| Compound | Space group | System | Functional | Remark | Result |
|---|---|---|---|---|---|
| abstraction reaction SiH3N(CH3)2 + Cl → SiH2N(CH3)2 + HCl in the gas phase | - | - | ωB97X-D3(BJ) | - | new Cl–H bond length in the second product 1.28 Å; Mayer bond index for the Cl-H bond formed in the second product 0.99; Hirshfeld charge on Cl in the second product -0.13 e |
| reaction Hf(N(CH3)2)(NH3)* → Hf(HN(CH3)2)(NH2)* on Hf/N-terminated HfN(100) | - | - | r2SCAN+rVV10//rev-vdW-DF2 | this method puts whole depositions too far uphill; the program warned about an electronic state | reaction energy with each species adsorbed separately -0.11 eV |
| an adatom of Pt on free-standing monolayer 1T-HfS2 | - | - | dielectric-dependent range-separated hybrid r2SCAN | depends on the cell's size; such values missed their lab check | trap level E_t − E_v (0/-) 2.73 eV; trap depth E_c − E_t (0/-) 0.33 eV; vacuum-aligned ε(0/-1) -4.77 eV; trap level E_t − E_v (-/2-) 3.16 eV; trap depth E_c − E_t (-/2-) -0.10 eV; vacuum-aligned ε(-1/-2) -4.34 eV |
| reaction Ir(acac)3(g) + 6 HCHO(g) → Ir(s) + 9/2 C2H4(g) + 12 CO(g) + 15/2 H2(g) | - | acac: acetylacetonate | ωB97M-V with measured sublimation enthalpies | this method missed its lab check | ΔH_rxn(298 K) 7.10 eV |
| added hydrogen atom in amorphous Ru50Ta50 | - | in one cell, at the highest saddle of the easiest endless path, with nearby atoms Ru 1.74, Ta 1.88, Ta 1.90 Å away, without zero-point energy | PBEsol on rescaled r2SCAN geometries | the same calculation in r2SCAN missed its lab check on diffusion barriers; for H in metallic glasses such barriers are mostly above the measured ones; a learned potential made the glass | activation energy for permeation per atom relative to H2 gas -0.01 eV; E_a for diffusion 0.57 eV |
| amorphous Si3N4 with 4.3 NH2 and 4.3 NH per nm² | - | reaction Mo(C6H6)2 → Mo(C6H6)* + C6H6, 1.16 nm² cell, gas at 10 Pa | transition-state theory on r2SCAN+rVV10 | this method missed its lab check on sticking probabilities; a lower path may exist; a structure isn't fully relaxed; its edge-sharing tetrahedra may be unusually reactive; one patch of a glass that a learned potential made; the saddle may be that of another motion; the slab has a lower form | log10 of the reaction probability at 250 °C -17.4 |
| reaction 5 MoI4(g) + 38/3 SiH3Cl(g) → Mo5Si3(s) + 20/3 SiClI3(g) + 3 SiCl2(g) + 19 H2(g) | - | - | RPBE//rev-vdW-DF2 | this method missed its lab check, putting depositions too far uphill | reaction energy (electronic) -5.03 eV; Gibbs free energy change at 200 °C for gaseous reactants and products each at 1 bar -10.57 eV; Gibbs free energy change at 300 °C for gaseous reactants and products each at 1 bar -11.57 eV; Gibbs free energy change at 400 °C for gaseous reactants and products each at 1 bar -12.60 eV |
| a-SiO2 with an OH site density of 4.1 sites/nm² | - | (benzene)(1,3-cyclohexadiene)ruthenium adsorbed on a full inhibitor layer of acetic acid (bound by AcOH + OH* → C2H3O2* + H2O; 3.4 per nm²), 1.45 nm² supercell | rev-vdW-DF2//r2SCAN+rVV10 | not checked against measurements; one patch of a glass that a learned potential made; the slab has a lower form | energy change on adsorption of the intact molecule (negative if bound) -0.66 eV |
| WC | P-6m2 | Mn solute, chemical potentials bounded by the elemental phases or spontaneous vacancy formation, competing compounds not considered | optB86b-vdW on r2SCAN geometries | the same calculation in r2SCAN missed its lab check | Q (V_W mechanism, equilibrium, W-rich, from the most stable site) 10.27 eV; activation energy for C-vacancy-mediated diffusion at equilibrium under W-rich conditions, referenced to the most stable site 8.69 eV; activation energy for W-vacancy-mediated diffusion at equilibrium under C-rich conditions, referenced to the most stable site 9.78 eV; Q (V_C mechanism, equilibrium, C-rich, from the most stable site) 10.16 eV |
| CH2CH(CH2)O* dissociation into CH2CHO* and CH2* on Mo(110) | - | - | harmonic transition-state theory on r2SCAN+rVV10//rev-vdW-DF2 | the same calculation in rev-vdW-DF2 missed its lab check on barriers | log10 of the rate constant of the forward reaction in s⁻¹ at 200 °C 8.8; log10 of the rate constant of the forward reaction in s⁻¹ at 300 °C 9.6; log10 of the rate constant of the forward reaction in s⁻¹ at 400 °C 10.1; log10 of the reverse rate coefficient in s⁻¹ per surface site at 300 °C, for unit coverages of the reacting species 4.0 |
| reaction Zr(MeCp)* → Zr* + (MeCp)* on Si-terminated ZrSi2(021) (axes c < a < b) | - | - | r2SCAN+rVV10//rev-vdW-DF2 | this method puts whole depositions too far uphill | reaction energy with each species adsorbed separately 1.90 eV |
| GaMe3 adsorbed on hydroxylated hexagonal La2O3(0001), with 10.0 OH per nm² | - | molecular adsorbate, areal density 0.83 nm⁻² | rev-vdW-DF2//r2SCAN+rVV10 | not checked against measurements; one of several forms of this termination; the surface is metastable, as it has a lower form; a bond of the surface opens | E_slab+ads − E_slab − E_ads,free -1.35 eV |
| bare Ru(0001) | - | surface Ru atom (bonded to 9 Ru, and to 2 C of the adsorbate; 0.2 Å above the adsorbate-free surface's top heavy atom) beside intact adsorbed tricarbonyl(1,3-cyclohexadiene)ruthenium, coverage 0.99 per nm² | RPBE ΔSCF on r2SCAN+rVV10 geometries | its lab check passed, but had no case like this; at best metastable, as a reacted form is lower | Ru 3d5/2 core-electron binding energy (CEBE) from E_F on a scale anchored to one measured line 279.78 eV; Ru 3d5/2 chemical shift referenced to the substrate's own Ru 3d5/2 line -0.22 eV |
| bare Si(100) p(2×2) surface with tilted dimers | - | Cl atom (bonded to Ta; Cl-Ta 2.30 Å) of intact adsorbed TaCl5, surface coverage 0.85 nm⁻² | r2SCAN ΔSCF on r2SCAN+rVV10 geometries | not checked against measurements; partly dissociated, with a bond stretched by over 18%; at best metastable, as a reacted form is lower | initial-state part of the Cl 2p3/2 shift (relative to Cl bonded to Ta in gaseous TaCl5, 2.27 Å from its heavy neighbour) -0.05 eV |
| La dopant on the Hf site at the 180° (100) domain wall in orthorhombic Pca2_1 Hf0.5Zr0.5O2 | - | wall preserving the tetragonal pattern and polar-layer registry, alternating cation layers stacked along c, defect of charge -1 at (0, 0, 0) in the nonpolar parent cell, one per 51 Å² of wall | LDA on r2SCAN+rVV10 geometries | not checked against measurements; the fixed cell favours places midway through a step; uncorrected for its images' field, which can attract the wall | defect–wall interaction energy, with attraction counted as positive 0.064 eV |
| amorphous In-Ga-Zn oxide (In:Ga:Zn = 10:1:1) | - | In atom (bonded to 5 O; to 4 O without the defect; 2.52 Å from the defect) at interstitial H (charge +1; as a hydroxyl; nearest metals In at 2.5 Å, In at 2.7 Å, Zn at 2.7 Å, In at 2.9 Å and In at 3.1 Å) | HSE06 on r2SCAN geometries | such values missed their lab check, which had only other elements; a learned potential made the glass; the sign means little, as η is near 1 | C_Q(¹¹⁵In) 308 MHz |
| CH2NH2(a) → CHNH2(a) + H(a) on NiAl(110)-Al/Ni | - | - | r2SCAN+rVV10//rev-vdW-DF2 | not checked against measurements | reaction energy with each species adsorbed separately 0.15 eV |
| gaseous SnFBr | - | name: bromofluorotin | ωB97M-V//ωB97X-D3(BJ) | - | Br 4p contribution to the hole orbital after ionisation without geometry relaxation 48 %; Sn 5s contribution to the hole orbital after ionisation without geometry relaxation 25 %; Sn 5p contribution to the hole orbital after ionisation without geometry relaxation 16 %; F 2p contribution to the hole orbital after ionisation without geometry relaxation 8 %; RMS radius of the orbital vacated by vertical ionization 2.1 Å |
| am-InGaZnO4 | - | 24 In atoms, defect-free quenched configuration #1 | r2SCAN | not checked against measurements; a learned potential made the glass | In 1s XPS binding energy shift from the all-In average (initial-state approximation, mean of the 16 sites coordinated to 5 O) 0.01 eV; In 1s XPS binding energy shift from the all-In average (initial-state approximation, mean of the 8 sites coordinated to 6 O) -0.01 eV |
| dissociative electron capture by gaseous RuFCl3 to give RuCl3⁻ and atomic fluorine | - | - | r2SCAN-D4//ωB97X-D3(BJ) | not checked against measurements; a ground state's spin is unsure | thermodynamic energy threshold E_thr at 0 K -0.01 eV |
| reaction Co(iPr-amd)2* → Co(CH3CH(CH3)NC(CH3)NC(CH3)CH3)(iPr-amd)* + H* on Co/Si-terminated CoSi(100) | - | iPr-amd: N,N'-diisopropylacetamidinate | RPBE//rev-vdW-DF2 | close to its periodic image, so may depend on the cell's size; may be bound too weakly, as this method favours another spin | energy barrier for the surface reaction from the adsorbed initial state 0.84 eV |
| aqueous [AuI(H2O)] complex | - | linear geom., spin mult. 1 | ωB97M-V/SMD//B3LYP-D4 with 12 explicit outer waters | - | sum of IAO charges on the outer-shell water molecules 0.14 e |
| monoclinic As2Se3 | - | C_As, Wyckoff site 4e with 3 Se neighbors at an average distance of 2.42 Å, chemical potentials set to those of the pure elements | rev-vdW-DF2 with HSE06 band edges | not checked against measurements | midgap formation energy 3.18 eV; most stable charge state with the Fermi level at midgap 0.00 e |
| H-terminated Ge(100)-(2×1) (one H per dimer atom) | - | etch step (*Ge)2(*GeH)GeH + HCl(g) → (*Ge)2(*GeH)GeCl + H2(g) (HCl replacing H), 1.28 nm² surface cell | r2SCAN+rVV10 | - | barrier ZPE correction (referenced to the adsorbed initial state) -0.04 eV; vibrational zero-point correction to the saddle-point energy relative to the infinitely separated reactants -0.01 eV; ΔZPE_ads (before reaction) 0.03 eV; zero-point energy correction to the reaction energy from separated reactants to separated products -0.08 eV |